DFT results

Q: What does DFT (r2SCAN) give for the lithium thulium copper fluoride LiTmCuF6 in P312 (remark: 4f moments left out; the magnetic order is undecided)?
A: The net magnetic moment is 0.11 μB per atom.

Q: What does DFT (r2SCAN) give for LiCe2HO3 in Immm?
A: The density is 6.68 g/cm³, the energy above competing phases is 2 meV/atom and the cohesive energy is 5.65 eV/atom.

Q: What does DFT (r2SCAN) give for Rb3Lu2(AsO4)3 in C2/c (remark: without LO-TO splitting)?
A: The highest zone-center phonon frequency is 923 cm⁻¹.

Q: What does DFT (r2SCAN) give for intermetallic Sr2PtTl4In4 in P4/mmm?
A: The volume is 27.0 Å³ per atom.

Q: What does r2SCAN+rVV10, at 0 K, by one route give for H3OF in Cc?
A: The spontaneous polarisation is 40.9 μC/cm².

Task: estimate the r2SCAN+rVV10 result for Mn3Cl8 in P2.
Answer: largest atomic moment 4.36 μB, magnetisation 0.14 T and lead of parallel spins over the best other order -9 meV per magnetic atom

In experiments on LiF (rock-salt, Fm-3m), the formation enthalpy is -146.3 kcal/mol, or -3.172 eV/atom.
Task: estimate the DFT (r2SCAN) result for the lithium fluoride LiF in Cmc21.
Answer: formation energy -3.13 eV per atom

In experiments on InSeBr (CdCl2 type, R-3m), the density is 5.11 g/cm³ (experimental density, not X-ray).
Q: What does r2SCAN+rVV10 give for InSeBr in R3m?
A: The density is 5.34 g/cm³, the energy above competing phases is 20 meV/atom and the cohesive energy is 3.10 eV/atom.

Task: estimate the DFT (r2SCAN) result for Cu2SbAsS4 in P21/c.
Answer: density 4.68 g/cm³, energy above competing phases 35 meV/atom and cohesive energy 3.39 eV/atom

Task: estimate the r2SCAN+rVV10 result for KLa2GeCl2 in P-3m1.
Answer: spin polarisation of the current, negative for the minority spin 0.0 %, root-mean-square Fermi velocity 5.54 10⁵ m/s, lowest plasma frequency of any direction 0.60 eV, resistivity times mean free path 36.1 10⁻¹⁶ Ω m², resistivity times mean free path, along the best axis 24.4 10⁻¹⁶ Ω m² and resistivity times mean free path, along the worst axis 753.8 10⁻¹⁶ Ω m²

Q: What does r2SCAN+rVV10 give for ZrHCl in R-3m?
A: The width of the clear window above the lowest plasmon is 0.63 eV, the width of the hyperbolic range of photon energy is 0.34 eV, the chroma C* is 3, the lightness L* is 61, the redness a* is 2 and the yellowness b* is -2.

Q: What does r2SCAN+rVV10 give for La2Co2I in P63/mmc (remark: the magnetic order is undecided)?
A: The largest atomic moment is 1.70 μB, the magnetisation is 0.22 T, the size of the spin polarisation at Fermi level is 42 % and the lead of parallel spins over the best other order is 0.0 meV per magnetic atom.

Q: What does DFT (r2SCAN) give for intermetallic CaAuCd in Pnma?
A: The density is 8.23 g/cm³, the energy above competing phases is -38 meV/atom, the cohesive energy is 2.87 eV/atom and the states at Fermi level is 0.42 per eV per atom.

Q: What does DFT (r2SCAN) give for the potassium bismuth titanium oxide KBiTi2O6 in R3?
A: The net magnetic moment is 0.00 μB per atom.

Task: estimate the hybrid DFT (HSE06) result for CdInGaSe4 in I-4.
Answer: computed band gap 1.80 eV

Q: What does HSE06, on the structure from r2SCAN+rVV10 give for the cesium mercury chloride CsHg2Cl5 in I4/mcm?
A: The electronic permittivity in HSE06 is 2.90.